compound & space group & method & average volume per atom [Å3/atom] \\
\hline
ordered InP$_{0.5}$Sb$_{0.5}$ & No. 156 & PET-OMAD-S (machine-learned potential) & 29.8 \\
MgPb & No. 12 & GGA-PBEsol & 25.3 \\